| formula | system | theory | remark | result |
|---|---|---|---|---|
| amorphous InGaZnO4 generated with a cooling rate of 270 K/ps | O atom (neighbours Ga at 1.81 Å (which has 3 O), Zn at 1.98 Å (4 O), In at 2.12 Å (5 O); 2.85 Å from the defect) at an O vacancy (charge +1; the missing O was bonded to 1 In, 1 Ga and 2 Zn; nearest metals Ga at 1.9 Å, In at 2.2 Å, Zn at 2.4 Å, Zn at 2.6 Å and Ga at 3.4 Å) | HSE06 on r²SCAN geometries | a learned potential made the glass; this form is never the stable one in HSE06 | integrated s spin density within the atom's PAW sphere 0.005 electrons; on-site p spin magnetisation within the PAW radius 0.049 electrons |
| amorphous mixed oxide of indium, gallium and zinc in the atomic proportions 2:3:1 | H atom (neighbours Ga at 1.54 Å (which has 3 O); nearest O at 2.24 and 2.62 Å) at an O vacancy holding one H (charge 0; as H on metal; the missing O was bonded to 2 Ga and 1 Zn; nearest metals Zn at 2.1 Å, In at 2.1 Å, In at 2.5 Å, Ga at 3.2 Å and Ga at 3.6 Å) | r²SCAN | a learned potential made the glass; this form is never the stable one in HSE06 | integrated s spin density within the atom's PAW sphere 0.002 electrons |
| a-In-Zn-O (cation ratio In:Zn = 1:5) | O atom (neighbours Zn at 1.95 Å (which has 4 O), Zn at 1.98 Å (4 O), Zn at 2.02 Å (4 O), Zn at 2.03 Å (4 O); 2.31 Å from the defect) at interstitial H (charge 0; as H on metal; nearest metals Zn at 1.7 Å, Zn at 1.7 Å, Zn at 2.4 Å, Zn at 2.7 Å and Zn at 2.8 Å) | HSE06 on r²SCAN geometries | a learned potential made the glass; this form is never the stable one in HSE06 | integrated s spin density within the atom's PAW sphere 0.007 electrons; on-site p spin magnetisation within the PAW radius 0.163 electrons |
| amorphous mixed oxide of indium, gallium and zinc in the atomic proportions 1:3:2 | Ga atom (neighbours O at 1.83, 1.83, 1.87 and 1.88 Å; nearest metal Zn at 3.00 Å; 3.16 Å from the defect) at an O vacancy holding two H (charge +1; as two H on metals; the missing O was bonded to 1 In, 1 Ga and 2 Zn; nearest metals Ga at 1.7 Å, Zn at 1.9 Å, Zn at 2.3 Å, In at 2.8 Å and Zn at 3.5 Å) | HSE06 on r²SCAN geometries | a learned potential made the glass; this form is never the stable one in HSE06 | integrated s spin density within the atom's PAW sphere -0.001 electrons; on-site p spin magnetisation within the PAW radius -0.001 electrons; d-projected spin population within the atomic PAW sphere 0.001 electrons |